{"compound": "CoPtAl2", "space_group": "P4/mmm", "method": "r2SCAN", "ρλ along the worst axis [×10⁻¹⁶ Ω m²]": 14.6, "transport spin polarization [%]": 40}
{"compound": "Sr₂CuO₂I₂", "space_group": "I4/mmm, no. 139", "method": "r²SCAN+rVV10", "net magnetic moment μ [μB per atom]": 0.00}
{"compound": "DyAgSb2", "space_group": "P4/nmm", "method": "r2SCAN", "G-modulus [GPa]": 33.0, "Young modulus [GPa]": 85.8, "ν": 0.30, "crystal density [g/cc]": 8.74, "B [GPa]": 69.5, "universal anisotropy index A^U": 0.46}
{"compound": "Rb2BaPuO5", "space_group": "Immm", "method": "r2SCAN", "magnitude of ms(Pu) with SOC [μ_B]": 1.81}
{"compound": "PbInSnBr₅", "space_group": "C2/c, no. 15", "system": "119Sn Mössbauer spectrum", "method": "r²SCAN+rVV10", "tin isomer shift referenced to SnO₂ or CaSnO₃ [mm/s]": 3.87, "quadrupolar splitting for Sn [mm/s]": 0.67, "Vzz(Sn) [×10²¹ V/m²]": -7.97, "EFG asymmetry parameter η at the Sn site": 0.27}
{"compound": "AuSnAsTe₃", "space_group": "P2₁/m, no. 11", "method": "r²SCAN+rVV10 shifted to the HSE06 gap", "calculated absorption threshold measured from the band-gap energy [eV]": 0.44, "threshold energy for direct absorption of 10 per micrometer [eV]": 1.14, "absorption coefficient at 589 nm from direct transitions [per μm]": 89, "ideal solar cell efficiency for a 0.5 μm thick absorber with direct absorption only [%]": 14.6}
{"compound": "CaYPdZn", "space_group": "Amm2, no. 38", "method": "r2SCAN", "reflectivity (450 nm) [%]": 57, "reflectivity (550 nm) [%]": 60, "reflectivity (633 nm) [%]": 68, "reflectivity (650 nm) [%]": 69}
{"compound": "Rb₃TlV₂O₈", "space_group": "P-3m1, no. 164", "method": "r2SCAN", "me* in the ab plane [m₀]": 6.6}
{"compound": "TlTcF₆", "space_group": "R-3m, no. 166", "method": "r2SCAN", "∂Eg/∂p [meV/GPa]": -28.2, "calculated volume deformation potential of the band gap aV [eV]": 0.59, "calculated volume deformation potential of the minimum direct band gap [eV]": 0.38, "d ln μ/d ln V of the magnetic moment μ": -0.17, "B [GPa]": 20.8}
{"compound": "Mg₂Zn₂Al₃", "space_group": "C2/m, no. 12", "method": "r2SCAN", "⟨q_Bader⟩(Mg) [e]": 1.55, "⟨q_Bader⟩(Zn) [e]": -1.69, "⟨q_Bader⟩(Al) [e]": 0.09}
{"compound": "Ca₂MgPtAl₃Ge₂", "space_group": "Amm2, no. 38", "method": "r2SCAN", "unscreened Drude plasma energy [eV]": 3.65, "unscreened plasma energy (minimum over polarisation directions) [eV]": 3.46, "lowest plasmon frequency [eV]": 14.88, "solar absorptance of an opaque sample [%]": 49, "daylight transmittance of a 10 nm film [%]": 20, "hyperbolic bandwidth [eV]": 0.00}
{"compound": "Ta₈N", "space_group": "P4₂/mnm, no. 136", "method": "r2SCAN", "interband ε2 at 0.5 eV": 78, "interband ε2 at 0.75 eV": 39, "interband ε2 at 1 eV": 28, "interband ε2 at 1.25 eV": 23, "interband ε2 at 1.5 eV": 24, "interband ε2 at 2 eV": 20}
{"compound": "Zr2S3", "space_group": "R-3", "method": "r2SCAN", "σ_abs/V for a small spherical nanoparticle in water at λ = 400–700 nm [μm²/μm³]": 18, "σ_abs/V for a small spherical nanoparticle in water at λ = 700–1350 nm [μm²/μm³]": 11}
{"compound": "FeNi₂", "space_group": "Cmcm, no. 63", "method": "r2SCAN", "Fe 3d orbital occupancy per atom": 6.7, "normalized first moment of the occupied Fe 3d projected density of states about EF [eV]": -2.92, "Ni 3d orbital occupancy per atom": 8.8, "normalized first moment of the occupied Ni 3d projected density of states about EF [eV]": -2.38}
{"compound": "PaRu₃H", "space_group": "Pm-3m, no. 221", "method": "r2SCAN", "unscreened Drude plasma energy [eV]": 6.97, "lowest plasmon frequency [eV]": 12.26, "localized surface plasmon resonance quality factor −ε1/ε2 at 633 nm": 0.13, "solar absorptance of an opaque sample [%]": 36, "daylight transmittance of a 10 nm film [%]": 24, "⟨ε2^inter⟩ (800–2500 nm)": 43}
{"compound": "MgZrCo2", "space_group": "P4/mmm", "method": "r2SCAN", "interband ε2 at 0.5 eV": 12, "interband ε2 at 0.75 eV": 13, "interband ε2 at 1 eV": 14, "interband ε2 at 1.25 eV": 20, "interband ε2 at 1.5 eV": 25, "interband ε2 at 2 eV": 27}
{"compound": "ErRu2Si2", "space_group": "I4/mmm", "method": "r2SCAN", "bulk elastic modulus [GPa]": 167}
{"compound": "KLiAgPS₄", "space_group": "I-4, no. 82", "method": "r2SCAN", "nearest-neighbour P–S distance [Å]": 2.05, "nearest-neighbour Li–S distance [Å]": 2.50, "nearest-neighbour Ag–S distance [Å]": 2.61, "nearest-neighbour K–S distance [Å]": 3.17}
{"compound": "CsMnBr₃", "space_group": "P6₃/mmc, no. 194", "method": "r²SCAN+U+rVV10", "average volume of cesium atoms by Bader partitioning [Å³]": 38.2, "average volume of manganese atoms by Bader partitioning [Å³]": 11.9, "average volume of bromine atoms by Bader partitioning [Å³]": 36.5}
{"compound": "rock-salt LiCl", "method": "r²SCAN+SOC", "energy separation between the VBM and the split-off band [eV]": 0.13, "energy separation of the spin-split valence bands [meV]": 0.00, "valence-band spin-splitting coefficient α [eV Å]": 0.00, "spin splitting ΔCB [meV]": 0.00, "conduction-band spin-splitting coefficient α [eV Å]": 0.00}
{"compound": "CuZnAl₂", "space_group": "R-3m, no. 166", "method": "r2SCAN", "interband ε2 at 0.5 eV": 170, "interband ε2 at 0.75 eV": 80, "interband ε2 at 1 eV": 52, "interband ε2 at 1.25 eV": 34, "interband ε2 at 1.5 eV": 29, "interband ε2 at 2 eV": 24}
{"compound": "RbInGa₂I₈", "space_group": "P-3, no. 147", "method": "r²SCAN+rVV10", "gallium 4s band centre (filled states only, valence band top at zero) [eV]": -7.50, "Ga 4p orbital occupancy per atom": 1.8, "I 5p orbital occupancy per atom": 5.2, "iodine 5p band centre (filled states only, valence band top at zero) [eV]": -2.06}
{"compound": "SbP3Se9", "space_group": "Cc", "method": "r²SCAN+rVV10", "⟨q_Bader⟩(Sb) [e]": 0.92, "⟨q_Bader⟩(P) [e]": 0.45, "⟨q_Bader⟩(Se) [e]": -0.25}
{"compound": "CdZnTe₂", "space_group": "Cm, no. 8", "method": "HSE06", "calculated direct band gap [eV]": 1.84, "calculated Eg (with SOC) [eV]": 1.55, "calculated minimum direct band gap with spin-orbit coupling [eV]": 1.55}